Calculated properties

## SiGeP2O in P21, +1.5% biaxial strain in the (010) plane
DFT-PBEsol results
cell volume per atom: 19.0 Å³ per atom

## Hg2STe in P-4m2, +1.5% uniaxial strain along [001]
Stillinger-Weber (force field) results
strain energy: 0.660 meV/atom
uniaxial normal stress (compression negative): 0.487 GPa

## Sn2ScTaO6 in Fm-3m, at 10 GPa
DFT-r2SCAN results
computed min. direct gap: 2.184 eV

## cadmium chloride CdCl₂, two-dimensional (2D) nanosheet
PBE+U results
computed bandgap energy: 3.86 eV